Calculated properties

According to HSE06 on r²SCAN geometries, an In atom (neighbours O at 2.12, 2.17, 2.18 and 2.20 Å; H at 1.86 Å; nearest metal Zn at 3.17 Å; 1.86 Å from the defect) at an O vacancy with one H 2.0 Å away (charge -1; as H on metal; the missing O was bonded to 1 In, 1 Ga and 1 Zn; the metals nearest to the vacant site are Zn at 1.6 Å, Ga at 1.7 Å, In at 2.3 Å, Zn at 3.4 Å and In at 3.4 Å) in amorphous multicomponent oxide with In, Ga and Zn cations in a mole ratio of 5:1:6 (remark: such values missed their lab check, which had only other elements; a learned potential made the glass; it may ionize in a larger cell; metals trap two of the electrons, and in HSE06 such forms are almost never as stable as charge +1) has a ¹¹⁵In NQCC (C_Q) of 171 MHz and an asymmetry ηQ of the quadrupole coupling tensor of 0.79.